DFT results

crystal; space group; theory; remark; mean electron effective mass [m_e]
InTlS2; R3m; r²SCAN; -; 0.30
Bi2Br4ICl; Cm; r2SCAN+D3(BJ); -; 0.71
Sc4SrBa2O9; R-3m; LDA; doubtful; 0.66
CdNa2Se2; P3m1; SOGGA; -; 0.09
TlSeO3F; P21/m; N12; -; 0.64
HgK4Sb2; R-3m; r²SCAN; -; 0.26
ScYRb2S4; P-3m1; MS-PBEl; -; 0.89
PbSn3Ba2O6; P1; r²SCAN; doubtful; 0.65